## face-centered cubic Ni
PBEsol results
lattice constant a: 3.462 Å
density: 9.396 g/cm³
mean distance to the nearest neighbour: 2.448 Å
shortest distance between two atoms: 2.448 Å
lab value: a = 3.52 Å (cubic, 300 K), density 8.9 g/cm³ (fibre)

## BaPtSi3 (I4mm), Ca replacing Ba (Ca_Ba), substitution level 1/5
r2SCAN results
lattice constant a: 4.400 Å
lattice constant c: 9.974 Å
mean distance from the doped site to its 17 nearest neighbours: 3.308 Å
change in volume per atom: -2.122 %

## Ti2Se3Te (P3m1), As replacing Se (As_Se) (site 3 of 3), substitution level 1/12
rev-vdW-DF2 results
lattice constant a: 3.574 Å
lattice constant c: 12.76 Å
mean distance from the doped site to its 3 nearest neighbours: 2.523 Å
change in volume per atom: 1.284 %

## SiGe (Imm2), Bi replacing Ge (Bi_Ge), substitution level 1/16
PBEsol results
lattice constant a: 3.945 Å
lattice constant b: 6.854 Å
lattice constant c: 6.860 Å
mean distance from the doped site to its 4 nearest neighbours: 2.686 Å
change in volume per atom: 2.243 %